Calculated properties

r2SCAN+rVV10//rev-vdW-DF2 gives the reaction dmap* → CH3N(CH3)CH2C(CH3)O* + H* on Al/Ni-terminated NiAl(110) precovered with 6.4 O per nm² (0.94 nm² cell, dmap: 1-dimethylamino-2-propoxide) (remark: not checked against measurements; the surface itself rearranges; the layer rearranges into a higher form than its reference, and a lower one may exist; the search may have missed a lower arrangement of the layer) a ΔE$_{rxn}$ (species adsorbed separately) of 0.77 eV.
RPBE//rev-vdW-DF2 predicts that the reaction AlH(Cp)* → Al(Cp)* + H* on Al/Cu-terminated η2-CuAl(001) (axes b < c < a) (remark: this method puts whole depositions too far uphill) has a ΔE$_{rxn}$ (species adsorbed separately) of 0.10 eV.
optB88-vdW//rev-vdW-DF2 predicts that the decomposition RuO* ⟶ Ru* + O* over Al/Ru-terminated RuAl(110) (remark: this method puts whole depositions too far uphill) has a ΔE$_{rxn}$ (species adsorbed separately) of -0.59 eV.
RPBE//rev-vdW-DF2 predicts that the reaction cod* → cyclo[CCH2CH2CHCHCH2CH2CH]* + H* on Al/Cu-terminated θ-CuAl2(101) (cod: 1,5-cyclooctadiene) (remark: not checked against measurements) has a ΔE$_{rxn}$ (species adsorbed separately) of 0.01 eV.
r2SCAN+rVV10//rev-vdW-DF2 gives MoO$_2$I$_2$* + BH$_2$* → MoO$_2$I* + BH$_2$I* on Mo(111) (remark: this method puts whole depositions too far uphill; a bond is so stretched that an adsorbate may be little more than its pieces; a pose with a barely broken bond is lower) a ΔE$_{rxn}$ (species adsorbed separately) of 4.04 eV.
r2SCAN+rVV10 gives the reaction OH* + aniline → NHPh* + H2O (surface group's replacement) on hydroxylated hexagonal La$_2$O$_3$(0001) (10.0 OH nm⁻²) (1.20 nm² surface cell) (remark: not checked against measurements) a reaction energy ΔE, separated reactants → separated products, at the most favorable site found of 0.31 eV.
RPBE//r2SCAN+rVV10 predicts that the reaction SiH2CH3* → SiH2* + CH3* (decomposition of an adsorbed fragment; the group's CH3 moves to a surface Si atom that is two bonds from its site, and its Si atom bonds to a surface Ge atom that is two bonds from its site) at the two atoms of one dimer (Si-SiH2CH3 and Si-H) on otherwise clean Si0.5Ge0.5(001)-2×1, strained to the lattice of Si (−2.0%) (2.36 nm² cell) (remark: not checked against measurements; a state with two lone dangling bonds may have a lower, spin-polarized form; one random arrangement of the alloy; the reference surface relaxed to a lower form) has an energy change of the reaction of 0.26 eV.
rev-vdW-DF2 predicts that the splitting of surface-bound N$_2$O into surface-bound NO and N on the iridium (111) surface already carrying 1.9 cyclopentadienyl ligands per square nanometer (surface cell area 1.61 nm²) (remark: not checked against measurements; the layer rearranges into a lower form than its reference; the layer has a lower arrangement that the search missed) has a ΔE$_{rxn}$ (species adsorbed separately) of -1.07 eV.
HSE06-D3(BJ)//r2SCAN+rVV10 gives the reaction CH3* + H* → CH4(g) (recombinative desorption) at facing atoms of two dimer rows (Ge-CH3 and Sn-H) on clean Ge(001)-(2×1) apart from the reaction site (2.56 nm² surface cell) (remark: not checked against measurements) an overall reaction energy, products separated of 0.11 eV, an E$_{rxn}$, adsorbed final state, no desorption of -0.01 eV and an E$_{des}$ of the gaseous product of 0.12 eV.
RPBE//r2SCAN+rVV10 predicts that the etch step (*Ge)(*GeH)2GeH + H(g) → Ge-H-Ge, with the radical bridging the two atoms whose bond has parted (H• breaking the Ge-Ge chain bond) on (110) surface of germanium with every outermost atom terminated by a single hydrogen atom (1.36 nm² surface cell) (remark: not checked against measurements) has a product energy relative to the separated reactants of -0.36 eV.
optB88-vdW//rev-vdW-DF2 gives the surface reaction NiCl$_2$(ads) + Si(ads) → NiCl(ads) + SiCl(ads) on Ni(111) (remark: this method puts whole depositions too far uphill) a ΔE$_{rxn}$ (species adsorbed separately) of 0.11 eV.
rev-vdW-DF2 predicts that the reaction HCHO* → HCO* + H* on Ru(0001) precovered with 11.8 O per nm² (1.02 nm² cell) (remark: not checked against measurements) has a ΔE$_{rxn}$ (species adsorbed separately) of -0.05 eV.
RPBE//rev-vdW-DF2 predicts that the reaction NO* → N* + O* on Hf/N-terminated HfN(100) (remark: not checked against measurements) has a ΔE$_{rxn}$ (species adsorbed separately) of -1.44 eV.
optB88-vdW//rev-vdW-DF2 gives SiCl$_2$OH* dissociation to SiCl$_2$* + OH* on Mo$_5$Si$_3$(110)-Si (remark: not checked against measurements) a ΔE$_{rxn}$ (species adsorbed separately) of 0.04 eV.
rev-vdW-DF2 on r2SCAN+rVV10 geometries gives the reaction Si-CH3 + HBr → Si-Br + CH4 of one molecule with one Si-CH3 bond in methylated silica glass (SiCOH) with equal numbers of methyl groups and Si atoms (simulation cell Si$_{22}$C$_{22}$O$_{33}$H$_{66}$) (one site picked for a low-lying TS, d(Si–C) = 1.85 Å, attacked Si bound to 2 O + 2 C, leaving C to 3 H + 1 Si, ∠Si–C–X = 111°, 111°, 113°) (remark: the same calculation in r2SCAN+rVV10 missed its lab check on reaction energies; the glass is a bond-switching model) an energy change on reaction (starting from the free gas and the empty glass, by-product lost to the gas phase, negative if energetically favoured) of -1.07 eV.
HSE06-D3(BJ)//r2SCAN+rVV10 gives the etch step (*As)2(*AsBr)GaBr → the surface without it + GaBr(g) (GaBr leaving; once the site has reacted with 1 Br2) on bare (110)-oriented GaAs substrate (1.35 nm² surface cell) (remark: not checked against measurements) a ΔE for the reaction giving separated products of 2.94 eV and a desorption energy of the gas-phase product of 1.28 eV.
r2SCAN+rVV10//rev-vdW-DF2 predicts that the reaction Ti(CH3)Cl3* + H* → Ti(CH3)Cl2* + HCl* on Si-terminated C49-TiSi2(021) (axes a < c < b) (remark: this method puts whole depositions too far uphill; an adsorbed state has a lower form, perhaps behind a barrier; the surface itself rearranges) has a ΔE$_{rxn}$ (species adsorbed separately) of 0.26 eV.
optB88-vdW//rev-vdW-DF2 predicts that SiIN(C(CH$_3$)(NCH$_3$))(CH$_3$)(ads) → Me-amd(ads) + SiI(ads) on NiSi(010) with Ni/Si termination (axes b < a < c) (Me-amd: N,N'-dimethylacetamidinate) (remark: not checked against measurements) has a ΔE$_{rxn}$ (species adsorbed separately) of -0.49 eV.
RPBE//rev-vdW-DF2 gives the surface dissociation step CH$_3$NHCH$_2$* + * → CH$_3$NHCH* + H* on Co/Si-terminated CoSi$_2$(110) (remark: not checked against measurements) a ΔE$_{rxn}$ (species adsorbed separately) of 0.34 eV.
HSE06-D3(BJ)//r2SCAN+rVV10 gives the reaction O-H* + MgCp2 → O-Mg(C5H5)* + CpH (first ligand exchange) on hydroxylated α-Al$_2$O$_3$(0001) surface bearing 5.1 terminal OH and 5.1 bridging OH per nm² (1.37 nm² supercell) (remark: not checked against measurements) a ΔE$_{rxn}$ (separated reactants → separated products, best site found) of -1.91 eV.
rev-vdW-DF2 gives ScBr$_3$_ads + H_ads → ScBr$_2$_ads + HBr_ads on the ScSi(010) surface (axes c < a < b) terminated by both Sc and Si (remark: this method puts whole depositions too far uphill) a ΔE$_{rxn}$ (species adsorbed separately) of 3.15 eV.
HSE06-D3(BJ)//r2SCAN+rVV10 gives the reaction CH3* + H* → CH4(g) (recombinative desorption) at an adatom and the nearest rest atom (N-CH3 and In-H) on otherwise H-covered InN(0001)-2×2 with N adatoms (1.30 nm² cell) (remark: not checked against measurements; a structure isn't fully relaxed) an overall reaction energy, products separated of 1.73 eV and an E$_{des}$ of the gaseous product of 0.29 eV.
rev-vdW-DF2//r2SCAN+rVV10 gives the ligand transfer F* + In(CH3)3 → CH3* + InF(CH3)2, which hands CH3 to a top Sc atom (originally bonded to 5 F) on fivefold-coordinated site on ScF$_3$(100) (1.62 nm² surface cell) (remark: not checked against measurements; the product has a lower form) an energy of the separated products relative to the separated reactants of 1.87 eV.
HSE06-D3(BJ)//r2SCAN+rVV10 gives the reaction O-H* + O-ZnEt* → (O)2Zn* + C2H6 (later ligand exchange; following O-H* + ZnEt2 → O-ZnEt* + C2H6; the grafted Zn is bonded to two O and one OH of the surface) on hydroxylated monoclinic HfO$_2$(001), with 7.6 bridging OH per nm² (1.06 nm² supercell) (remark: not checked against measurements) an energy of reaction including desorption of the gaseous product of 1.28 eV and a reaction energy, separated-product limit, at the best site found of 0.76 eV.
RPBE//rev-vdW-DF2 predicts that the reaction RhO(hfac)* → RhO* + hfac* on Rh(100) (hfac: hexafluoroacetylacetonate) (remark: this method puts whole depositions too far uphill) has a ΔE$_{rxn}$ (species adsorbed separately) of 0.05 eV.
r2SCAN+rVV10 gives the etch step *SnCl2 + HCl(g) → *SnCl2-Cl + H (on 1 O) (HCl splitting its H-Cl bond; once the site has reacted with 2 HCl) on pristine rutile SnO$_2$(110) (1.29 nm² surface cell) (remark: not checked against measurements; a surface atom is also pulled from its site; other bonds change too; sensitive to the slab's thickness; the product isn't quite the equation's) a product energy relative to the separated reactants of -2.18 eV.
optB88-vdW//rev-vdW-DF2 gives the reaction Zr(N(CH3)2)3(Cp)* + H* → Zr(N(CH3)2)3* + CpH* on Si-terminated ZrSi2(021) (axes c < a < b) (remark: this method puts whole depositions too far uphill) a ΔE$_{rxn}$ (species adsorbed separately) of -0.41 eV.
r2SCAN+rVV10//rev-vdW-DF2 predicts that SiH$_3$Cl* → SiH$_3$* + Cl* on Si-terminated PtSi(011) (b < a < c) with 17.7 Pt nm⁻² preadsorbed (surface cell area 1.58 nm²) (remark: not checked against measurements; an adsorbed state may be short-lived; it may split as it lands; a bond is so stretched that an adsorbate may be little more than its pieces) has a ΔE$_{rxn}$ (species adsorbed separately) of -1.38 eV.
r2SCAN+rVV10//rev-vdW-DF2 predicts that the reaction Ni(Cp)* → Ni(cyclo[CCHCHCHCH])* + H* on Si-terminated NiSi2(111) precovered with 15.6 Ni per nm² (surface cell area 1.15 nm²) (remark: this method puts whole depositions too far uphill) has a ΔE$_{rxn}$ (species adsorbed separately) of 0.75 eV.
optB88-vdW//rev-vdW-DF2 gives the reaction Pt(CH3)2(cod)* → Pt(CH3)(cod)* + CH3* on Pt(111) (cod: 1,5-cyclooctadiene) (remark: this method puts whole depositions too far uphill) a ΔE$_{rxn}$ (species adsorbed separately) of -0.59 eV.
r2SCAN+rVV10//rev-vdW-DF2 gives the reaction CO* → C* + O* on Si-terminated Mo3Si(110) precovered with 3.0 CO per nm² (surface cell area 1.35 nm²) (remark: not checked against measurements) a ΔE$_{rxn}$ (species adsorbed separately) of 0.52 eV.
RPBE//rev-vdW-DF2 predicts that the reaction Ni(tmeda)Cl* + AlH3Cl* → NiH(tmeda)Cl* + AlH2Cl* on Al-terminated Ni2Al3(10-11) (tmeda: tetramethylethylenediamine) (remark: this method puts whole depositions too far uphill) has a ΔE$_{rxn}$ (species adsorbed separately) of 0.09 eV.